Calculated properties

1. fluorinated wurtzite ZnO(0001), with 5.6 bridging F per nm², after replacing 3.7 O per nm² by 2 F each, 1.08 nm² cell: r2SCAN+rVV10 (remark: from a provisional projection; the polar slab has an unscreened field) pre-modification mean ICOHP of intact back-bonds to F and O at surface Zn sites that receive 1 added F -1.98 eV, post-modification mean ICOHP of intact back-bonds to F and O at surface Zn sites with 1 added F -2.06 eV
2. reorganized amorphous Al2O3 surface with fluorine after HF adsorption to a coverage of 5.4 nm⁻², 1.11 nm² surface cell: r2SCAN+rVV10 (remark: a rebuilt layer, which a real surface needn't reach; from a provisional projection; one patch of a glass that a learned potential made) pre-modification mean ICOHP of intact back-bonds to F and O at surface Al sites that receive 1 added F -5.72 eV, post-modification mean ICOHP of intact back-bonds to F and O at surface Al sites with 1 added F -5.35 eV
3. (111)-oriented bixbyite In2O3 fluorinated to 3.4 bridging F per nm² and then covered with 1.1 adsorbed HF per nm², 1.78 nm² surface cell: r2SCAN+rVV10 (remark: a rebuilt layer, which a real surface needn't reach; from a provisional projection) pre-modification mean ICOHP of intact back-bonds to F and O at surface In sites that receive 1 added F -3.40 eV, post-modification mean ICOHP of intact back-bonds to F and O at surface In sites with 1 added F -3.48 eV